With r2SCAN+SOC, we obtain for the (10-11) surface of CaZn2Bi2 in P-3m1 (10.4 Å film) (remark: doubtful: it includes the strain energy of another functional's geometry) a surface energy of 0.3 J m-2.

Calculations on tetragonal CaMgP(100) in No. 139 (film thickness 6.1 Å) with DFT (PBEsol) yield a surface energy of 1.1 J m-2.